Calculated properties

| Crystal | System | Method | Remark | Result |
|---|---|---|---|---|
| clean tungsten (110) surface | reaction [CH2O]* + Ru(EtCp)2 → EtCp* + [CH2O]Ru(EtCp)* (Ru(EtCp)2 = bis(ethylcyclopentadienyl)ruthenium) at a full inhibitor layer of trimethoxy(propyl)silane (bound by Si(nPr)(OMe)3 → SiC5H13O2* + CH2O* + ½ H2; 2.0 per nm²), at a gas pressure of 10 Pa, in a 1.48 nm² simulation cell | transition-state theory on r2SCAN+rVV10 | not checked against measurements; from a constrained structure, not a true saddle; the final products' energy is unknown; with estimated vibrations | log10 of the net turnover frequency in s⁻¹ at 150 °C, neglecting competing reactions -55.5; log10 of the net turnover frequency in s⁻¹ at 250 °C, neglecting competing reactions -45.2; log10 of the net turnover frequency in s⁻¹ at 350 °C, neglecting competing reactions -38.2 |
| hydroxylated (101) face of α-cristobalite SiO2 with 4.9 OH nm⁻² present as single silanols | band of the rock of NH2 bonded to Hf and N (mixed with the twist of NH2 bonded to Hf and N; one mode per cell) at the reacting site after the step O-HfCl3* + N2H4 → O-HfCl2(NHNH2)* + HCl (earlier: HfCl4 binds at O-H and loses Cl as HCl), 1.6 nm² per periodic cell | r2SCAN+rVV10 | such values missed their lab check in r2SCAN+rVV10; the product may have lower forms | band position (harmonic approximation) 592 cm-1; harmonic wavenumber ν̃ of the deuterated analogue (D instead of H) 440 cm-1 |
| amorphous In2O3 (a-In2O3) | O atom (bonded to 4 In at 2.16 to 2.30 Å), defect-free quenched configuration #2 | LAK on r2SCAN geometries | such values missed their lab check; a learned potential made the glass | C_Q (e²qQ/h) of ¹⁷O -2.01 MHz |
| aluminium antimonide | substitutional N on the Sb site (N_Sb), charge-neutral | r2SCAN | - | N–Al distance to the 4 nearest Al neighbors 2.04 Å; harmonic nitrogen–aluminum stretch constant for the 4 closest aluminum atoms 2.8 eV/Å² |